Computed values

Within r²SCAN, Ca$_{2}$Ni$_{3}$Ga (R-3m) is found to have a stiffness matrix element C33 of 159.7 GPa, a stiffness matrix element C44 of 23.82 GPa, a Poisson's ratio (Voigt–Reuss–Hill average) of 0.318, a longitudinal sound speed in the polycrystalline material of 5.034 km s⁻¹, a transverse acoustic velocity v$_{T}$ in polycrystalline form of 2.599 km s⁻¹ and a θ$_{D}$ from the mean sound velocity of 343.3 K.